DFT results

optB86b-vdW predicts that BaSrMg2SiGe [No. 44] (remark: doubtful: it includes the strain energy of another functional's geometry) has a mixing energy relative to BaSrMg2Si2 and BaSrMg2Ge2 in the P4mm structure of 0.093 meV atom⁻¹.